formula & symmetry & system & expt. & functional & result \\
\hline
wurtzite CdSe & P63mc & - & band gap 1.7 eV (hexagonal) & evGW@r²SCAN & calculated lowest direct bandgap 1.661 eV \\
A15 Ta$_{3}$Sn & - & -1.2% (001) biaxial strain & - & vdW-DF3-opt1 & DOS within ~0.2 eV of E$_{F}$ 1.181 states/eV per atom; elastic strain energy 4.636 meV per atom; average in-plane stress (tensile positive) -3.925 GPa \\
tetragonal BaFeRhP$_{2}$ & I$\bar{4}$m2, No. 119 & - & - & EV93 & DOS within ~0.2 eV of E$_{F}$ 0.370 states/eV per atom \\
orthorhombic Ge$_{2}$Si$_{5}$C & Amm2, No. 38 & - & - & SCAN+rVV10 & DOS within ~0.4 eV of E$_{F}$ 0.072 states/eV per atom \\
monoclinic KAgO$_{2}$ & C2/c, No. 15 & - & - & GGA-PBEsol & E$_{form}$ -0.7 eV per atom \\
BaPt4Au & P-6m2 & - & - & GGA-PBEsol & DOS within ~0.4 eV of E$_{F}$ 0.663 states/eV per atom; arithmetic mean of the Voigt and Reuss shear moduli 69.26 GPa; aggregate Young's modulus Y (VRH) 181.7 GPa; highest phonon frequency at q = 0 for the cell used in the calculation 201.7 cm-1; enthalpy of mixing ΔH$_{mix}$ from the P6/mmm end members BaPt$_{5}$ and BaAu$_{5}$ -5.724 meV per atom; Poisson's ratio (Voigt–Reuss–Hill average) 0.312 \\
tetragonal elemental fluorine (F) & I4/m, No. 87 & pressure: 0.5 GPa & - & PET-OMat-S+D3(BJ) (machine-learned potential) & average volume per atom 16 Å3/atom \\
cubic Be$_{4}$Se$_{3}$O & P$\bar{4}$3m, No. 215 & - & - & GGA-PBEsol & lowest zone-center optical phonon frequency (negative if imaginary) 144.1 cm-1; average high-frequency dielectric constant 6.162; isotropically averaged refractive index n(λ → ∞) 2.482; double refraction (n$_{e}$ − n$_{o}$) 0.000 \\